Calculations on TaC (tantalum monocarbide) (Fm3̄m) with PBEsol on rescaled r²SCAN geometries (remark: not checked against measurements) yield an area-normalized bulk ballistic conductance G_bal/A along [001] at 300 K of 0.951 ×10¹⁵ S/m².
Calculations on Pd₂Al₃ (P3̄m1) with RPBE on rescaled r²SCAN geometries (remark: not checked against measurements) yield an area-normalized bulk ballistic conductance G_bal/A along [21̄1̄0] at 300 K of 0.546 ×10¹⁵ S/m².
Calculations on Mo₃Si (trimolybdenum silicide) (Pm3̄n) with RPBE on rescaled r²SCAN geometries (remark: not checked against measurements) yield an area-normalized bulk ballistic conductance G_bal/A along [110] at 300 K of 0.764 ×10¹⁵ S/m².
Calculations on Nb₃Al (triniobium aluminide) (Pm3̄n) with RPBE on rescaled r²SCAN geometries (remark: not checked against measurements) yield an area-normalized bulk ballistic conductance G_bal/A along [001] at 300 K of 0.961 ×10¹⁵ S/m².